V₂Pt₃ (space group I4/mmm) by PBEsol => volume 14.0 Å³/atom
Ga₃NAs₂ (space group Pmm2) by MACE-MPA-0 (machine-learned potential) => volume 19.3 Å³/atom
Sc₂PdAg (space group Fm3̄m) by r2SCAN+rVV10 => volume 18.6 Å³/atom
W₃Ru (space group Immm) by r²SCAN => volume 15.4 Å³/atom
gallium(II) oxide (space group Imm2) by MACE-MPA-0 (machine-learned potential) => volume 15.9 Å³/atom
Ag₂HgGeS₄ (space group I4̄2m), -1% biaxial strain in the (001) plane by HSE06 => volume 23.2 Å³/atom
SnGeO₄ (space group P4̄2₁m) by BLYP => volume 11.5 Å³/atom
MgScIrNi (space group F4̄3m) by r²SCAN => volume 15.2 Å³/atom
RhCu₃Al₄ (space group P4/mmm) by r²SCAN => volume 13.0 Å³/atom
Sn₆Se₅Te (space group C2/m) by r²SCAN => volume 28.0 Å³/atom
Mo2CuNi (space group Pmm2) by optB86b-vdW => volume 13.3 Å³/atom
Ag₂SiS₃ (space group Cmc2₁) by PET-OMat-S (machine-learned potential) => volume 21.8 Å³/atom